Simulation summary

SiH2Cl adsorbed on Ru/Si-terminated CsCl-type RuSi(110) precovered with 3.1 PF3 per nm², 0.97 nm² of surface per periodic cell; optB88-vdW//rev-vdW-DF2 (remark: the same calculation in rev-vdW-DF2 missed its lab check on clean surfaces); formation energy (against SiH4(g), HCl(g) and H2(g)): -1.98 eV; change in adsorption energy from the clean surface (positive if weaker): 0.16 eV
near-interface N_O in an a-HfO<sub>2</sub>/a-InGa<sub>3</sub>Zn<sub>2</sub>O<sub>8</sub> stack, 0.6 Å into the amorphous InGa3Zn2O8 from interface 1, at a site bonded to 1 Ga + 1 Hf + 1 Zn, Fermi level at the VBM of amorphous InGa3Zn2O8, against N2 molecules and O2 molecules; hybrid DFT (HSE06) (remark: one site in one model; not checked against measurements); formation energy (charge 0): 4.67 eV; formation energy (charge -1): 7.08 eV
O interstitial near the Si(001) interface with HfSiO<sub>4</sub>, 0.8 Å into the amorphous HfSiO4 from interface 2, the lower (001) face of Si against HfSiO4, bonded to 2 Hf at charge 0, bonded to 1 Hf + 1 Si at charge -2, Fermi level at the VBM of Si, against O2 molecules; HISS (remark: one site in one model; the defect moves or rebonds away from this site; its depth differs with its charge; not checked against measurements); formation energy (charge -2): -1.17 eV
Me-amd adsorbed on Al/Cu-terminated θ-CuAl2(101), Me-amd: N,N'-dimethylacetamidinate; optB88-vdW//rev-vdW-DF2 (remark: the same calculation in rev-vdW-DF2 missed its lab check); formation energy (against CH4(g), NH3(g) and H2(g)): 2.67 eV